{"formula": "Sr5Si4", "sg": "C2/m", "case": "(010) surface, 4.8 Å film", "xc": "HISS", "D(E) averaged from about 0.2 eV below to about 0.2 eV above EF [states/eV per atom]": 0.533}
{"formula": "Co3Pt4Ni2", "case": "(100) thin film, with a thickness of about 8 Å, orientation given in the ordered crystal's own axes", "xc": "HSE06", "D(E) averaged from about 0.2 eV below to about 0.2 eV above EF [states/eV per atom]": 0.302, "spin polarisation in the vicinity of the Fermi level [%]": 0.06, "maximum spin magnetic moment on a single atom [Bohr magnetons]": 2.406}